Computed values

At the PBE level, a MoC(10-10) slab (P6<sub>3</sub>/mmc, No. 194) (film 12.6 angstroms in thickness) shows a mean nearest-neighbor separation of 2.158 Å, a film thickness measured between the outermost atomic centers of 11.21 Å and a shortest interatomic contact of 2.086 Å.
At the PBEsol level, a neutral In-on-Ga antisite (site 4 of 4) in InGa2N3 (P3m1) (36-atom cell, from the pure elements) shows an E<sub>f</sub> of 1.13 eV.
When SiC (phase not stated) is measured, the mean surface energy is 2.8 J/m² (ceramic). According to MACE-MPA-0 (machine-learned potential), a SiC(10-10) slab (P6<sub>3</sub>/mmc, No. 194) (film 4.9 angstroms in thickness) has a surface energy of 1.57 J/m^2.
According to PBE, B<sub>3</sub>P<sub>2</sub>N (Cmc2<sub>1</sub>, No. 36) has an empirically estimated Vickers hardness of 29.48 GPa, an aggregate compressional wave velocity V<sub>P</sub> of 12.19 km/s, a transverse elastic wave velocity in the polycrystal of 7.911 km/s and an elastic-constant Debye temperature T<sub>D</sub> of 1215 K.
At the PBE level, antiperovskite InSc<sub>3</sub>C (Pm-3m, No. 221) (remark: doubtful: the average over energy may be far from the value at the Fermi level itself, and can even change the other way) shows a DOS near E<sub>F</sub> (about ±0.4 eV) of 0.312 states/eV per atom.
According to PBEsol, a neutral V<sub>Mo</sub> center (site 1 of 2) in MoN (P6<sub>3</sub>/mmc, No. 194) (32 atoms per supercell) (remark: doubtful: the average over energy may be far from the value at the Fermi level itself, and can even change the other way) has a DOS near E<sub>F</sub> (about ±0.4 eV) of 0.385 states/eV per atom.
At the PBE level, a Cl<sub>S</sub> center (6-fold site) in a sheet of GeBi<sub>2</sub>S<sub>2</sub>Te<sub>2</sub> (1 of 8 replaced) (remark: doubtful: it includes the strain energy of another functional's geometry) shows a substitution energy E<sub>sub</sub> of -0.07 eV.
According to WC, an Al<sub>2</sub>GeSiO<sub>7</sub>(010) slab (Cm, No. 8) (film 7.8 angstroms in thickness) has an electron affinity (EA) of 4.40 eV.
According to PET-MAD-S 1.6 (machine-learned potential), a (10-10) slab of lonsdaleite (C) (d<sub>slab</sub> = 4.3 Å, hydrogen termination) has a surface energy γ relative to the bulk crystal and gas-phase H<sub>2</sub> of -0.642 J/m^2.
According to RPBE, the (100) surface of TaNO (C2/m) (12.4 Å film) has an electron affinity (EA) of 4.66 eV.
According to PET-MAD-S 1.6 (machine-learned potential), Ga<sub>3</sub>In<sub>4</sub>P<sub>6</sub>As (Cm, No. 8) has an arithmetic mean of the Voigt and Reuss shear moduli of 37.58 GPa, a VRH-averaged elastic modulus E of 95.16 GPa, a Poisson's ratio (Voigt–Reuss–Hill average) of 0.266 and an empirically estimated Vickers hardness of 5.675 GPa.
According to r2SCAN, a Ga<sub>Sn</sub> center (next to 3 Ge and 1 Si) in SnGeSi (P3m1, No. 156) (12.5% Ga-doped) has an a-axis length of 4.127 Å, a c-axis lattice parameter of 10.24 Å, a mean distance between the dopant and its 4 nearest neighbours of 2.436 Å and a relative variation of the volume per atom of -2.184 %.